Computed values

MnFe (space group P4/mmm), (101) surface, 5.9 Å film
functional: MEAM (force field)
specific surface energy: 1.65 J m-2

TiCrSe2 (space group P-3m1), (10-10) surface, 9.5 Å film
functional: PBE
specific surface energy: 0.49 J m-2